Calculated properties

DFT-r2SCAN run on Ni2IrGe [P4/mmm] finished: states at the Fermi level = 0.42 per eV per atom